Computed values

When P at the Σ11 (113)[1-10] symmetric tilt grain boundary in fcc Ir (one solute atom per 0.86 nm²) is calculated with PBEsol (remark: only its sign in r2SCAN was checked against measurements), the Rice-Wang change in cleavage work per impurity atom (negative when embrittling), impurity left in place on cleavage is -1.73 eV.